DFT results

Compound & Symmetry & System & Method & Remark & Hole mass (harmonic mean over directions) [m_e] & experiment \\
\hline
delafossite CuInO$_{2}$ & - & shear strain of +2.25% between the [0001] and [11$\bar{2}$0] directions & DFT (r2SCAN) & doubtful & 3.153 & - \\
Ta$_{3}$NbO$_{10}$ & Cm & biaxially strained by -1.6% in the (001) plane & DFT-PBEsol & doubtful & 2.184 & - \\
Mg$_{2}$Pb$_{2}$P$_{3}$As & C2 & - & PBEsol+D3 & doubtful: the gap is so narrow that the bands may be inverted & 0.096 & - \\
Li$_{2}$PdSe$_{2}$ & Cmc2$_{1}$ & - & rev-vdW-DF2 & - & 0.629 & - \\
Sr$_{3}$Pb$_{5}$O$_{8}$ & I4mm & in the Ba$_{3}$Pb$_{5}$O$_{8}$ lattice & DFT-PBEsol & doubtful & 2.179 & - \\
SO$_{2}$ & Aea2 & under 6 GPa pressure & EV93 & - & 1.559 & - \\
Cs2AgBr7 & I4/mmm & on the lattice of Rb2AgBr7 & LAK & - & 0.411 & - \\
MgCu2HfTe4 & I-42m & - & hybrid DFT (HSE06) & doubtful & 0.553 & - \\
MgGeO3 & Pbca & -0.75% biaxial strain in the (001) plane & DFT (LDA) & - & 5.984 & - \\
C$_{10}$H$_{10}$O$_{2}$S$_{2}$ & C2/c & +1.5% (010) biaxial strain, out-of-plane dimension fixed & r²SCAN+rVV10 & doubtful & 3.497 & - \\
alpha-SnS & - & biaxially strained by -0.8% in the (001) plane & LAK & - & 0.653 & unstrained SnS (orthorhombic, Pnma): hole mass 0.95 m_e (density-of-states) \\
Mg$_{3}$ZnHg$_{2}$S$_{4}$Se$_{2}$ & P1 & - & DFT-PBEsol & - & 0.423 & - \\